First-principles data

Ta2CuAl5 (space group P4/mmm) was studied in r2SCAN, where its calculated energy band gap equals 0.0 eV.
Within PBE, NbScCa$_{2}$O$_{6}$ (space group P4/mmm, #123) is found to have a volume per atom of 13 A^3/atom.
Within PBEsol, NiCoB$_{2}$ (space group Amm2, #38) (-1.5% biaxial strain in the (001) plane) is found to have an average DOS within approximately ±0.2 eV of the Fermi level of 0.492 states/eV per atom, a ⟨v$_{F}$⟩ of 3.530 10⁵ m/s and a strain energy of 5.785 meV per atom.
Cr$_{2}$Sb$_{3}$Nb$_{3}$O$_{14}$ (space group R$\bar{3}$m, #166) was studied in r2SCAN, where its largest on-site spin moment equals 2.900 μ_B.
AcH$_{2}$ (space group Fm$\bar{3}$m, #225) (-2.25% uniaxial strain along [111], other dimensions held) was studied in SevenNet-l3i5 (machine-learned potential), where its lowest q = 0 optical phonon frequency ν$_{opt}$ (minus sign if imaginary) equals 721.2 cm⁻¹.
Within PBEsol, CdSb (space group Fm$\bar{3}$m, #225) is found to have an average DOS within approximately ±0.2 eV of the Fermi level of 0.522 states/eV per atom and a ⟨v$_{F}$⟩ of 10.94 10⁵ m/s.
Within PBE, PdFeTi (space group Imma, #74) (remark: doubtful) is found to have a heat of formation of -0.2 eV/atom.
Within WC, WNbSi$_{2}$ (space group Pmmm, #47) (at 3 GPa) is found to have an average DOS within approximately ±0.2 eV of the Fermi level of 0.559 states/eV per atom and a ⟨v$_{F}$⟩ of 6.455 10⁵ m/s.
Within r2SCAN, Ni$_{3}$Co$_{3}$Fe$_{2}$ (space group P4mm, #99) is found to have an average DOS within approximately ±0.2 eV of the Fermi level of 0.594 states/eV per atom, a spin polarisation in the vicinity of the Fermi level of -58.21 % and a largest on-site spin moment of 2.980 μ_B.
Within PBEsol, PbZrO3 (space group Pnma) (+3% uniaxial strain along [010]) is found to have a calculated minimum direct energy gap of 2.626 eV.
ZrHf$_{2}$Y (space group P$\bar{6}$m2, #187) (at 0.5 GPa) was studied in LAK, where its volume per atom equals 26 A^3/atom.
Within PBEsol, GaGeInO$_{4}$ (space group R3m, #160) is found to have a heat of formation of -1.4 eV/atom.